Calculated properties

r2SCAN gives weberite-type Ag2Te2O7 an absorption of a small sphere in water (400 to 700 nm) of 6.7 μm²/μm³ and an absorption of a small sphere in water (700 to 1350 nm) of 5.2 μm²/μm³.
r²SCAN+U gives Mg2ScMoO6 (P1) a quadrupole coupling size (Mo) of 5.68 MHz and a highest NQR line (Mo) of 1.70 MHz.